hexagonal AlTaTe4 [P-6m2] / PBEsol / calculated Eg: 0.00 eV
monoclinic HfMoO5 [C2/m], under uniaxial strain of -0.8% in the [100] direction / HSE06@PBE / calculated Eg: 3.63 eV